{"compound": "MgSc3In2", "system": "(10-10) film, about 9 Å thick ({211} on the underlying cubic axes), with Pb for the outermost In", "method": "LDA", "vacuum work function [eV]": 3.27}
{"compound": "PtNi5Al6", "space_group": "Cmmm", "system": "(010) surface, 6.2 Å film", "method": "r2SCAN", "vacuum work function [eV]": 4.79}
{"compound": "Au2Ag6Sb", "space_group": "Immm", "system": "(010) surface, 13.0 Å film", "method": "HISS", "vacuum work function [eV]": 4.04}
{"compound": "ScCuB (100)", "space_group": "Cmcm", "system": "6.8 Å film", "method": "LDA", "vacuum work function [eV]": 4.18}
{"compound": "Fe2PdNi2", "space_group": "P4/mbm", "system": "(100) surface, 6.7 Å film", "method": "PBEsol+SOC", "vacuum work function [eV]": 4.47}
{"compound": "MoPt3Cu2", "space_group": "P4/mmm", "system": "(101) surface, 5.3 Å film", "method": "PBEsol", "vacuum work function [eV]": 5.32}
{"compound": "Mg3Rh2NiIn3 (10-10)", "space_group": "P-62m", "system": "6.5 Å film", "method": "GAM", "vacuum work function [eV]": 3.99}
{"compound": "V2Rh3 (010)", "space_group": "Immm", "system": "3.6 Å film", "method": "r2SCAN", "vacuum work function [eV]": 4.36}
{"compound": "BaRhCu2 (11-20)", "space_group": "R3m", "system": "8.6 Å film", "method": "r2SCAN", "vacuum work function [eV]": 3.00}
{"compound": "TiWO3 (100)", "space_group": "C2/m", "system": "10.4 Å film", "method": "LDA+U", "vacuum work function [eV]": 4.53}
{"compound": "Y2ScIn2", "space_group": "P4/mbm", "system": "(100) surface, 15.6 Å film", "method": "HSE06", "vacuum work function [eV]": 3.42}
{"compound": "IrRh4", "system": "(110) thin film, about 8 Å thick ({210} on the underlying cubic axes), with Pt for the outermost Rh", "method": "mBEEF", "vacuum work function [eV]": 5.24}
{"compound": "EuIn4", "system": "(110) thin film, about 9 Å thick, with Mg for the outermost In", "method": "r2SCAN", "vacuum work function [eV]": 3.26}
{"compound": "RuSnSe", "system": "(010) thin film, about 9 Å thick (on the ordered crystal's own axes), with Te for the outermost Se", "method": "PBEsol", "vacuum work function [eV]": 4.43}
{"compound": "Zr4NiGa", "space_group": "I422", "system": "(100) surface, 13.3 Å film", "method": "PBEsol", "vacuum work function [eV]": 3.23}
{"compound": "Co3Pt5 (110)", "space_group": "P4/mmm", "system": "7.6 Å film", "method": "HSEsol", "vacuum work function [eV]": 5.08}
{"compound": "Hf3RuPd2 (110)", "space_group": "P4/mmm", "system": "6.8 Å film", "method": "r2SCAN", "vacuum work function [eV]": 4.03}
{"compound": "W2NiP3 (100)", "space_group": "C2/m", "system": "18.2 Å film", "method": "PBEsol", "vacuum work function [eV]": 4.69}
{"compound": "Y3Pt2Ni", "system": "(110) thin film, about 12 Å thick ({110} on the underlying cubic axes), with Ir for the outermost Pt", "method": "PBEsol", "vacuum work function [eV]": 3.40}
{"compound": "TiHf2NbC4 (11-20)", "space_group": "R3m", "system": "8.0 Å film", "method": "AM05", "vacuum work function [eV]": 3.34}
{"compound": "Ti4CoGe3 (101)", "space_group": "I4/mcm", "system": "8.8 Å film", "method": "HISS", "vacuum work function [eV]": 4.03}
{"compound": "FeCo2Ni (11-20)", "space_group": "R3m", "system": "3.7 Å film", "method": "HSE06", "remark": "doubtful: the run may have ended in a false, metastable or unconverged electronic or spin state", "vacuum work function [eV]": 4.08}
{"compound": "ScRuIn", "system": "(10-10) film, about 11 Å thick (on the ordered crystal's own axes), with Cd for the outermost In", "method": "r2SCAN", "vacuum work function [eV]": 4.05}
{"compound": "Hf4C2AsSe", "space_group": "P-6m2", "system": "(11-20) surface, 8.5 Å film", "method": "rVV10", "vacuum work function [eV]": 4.02}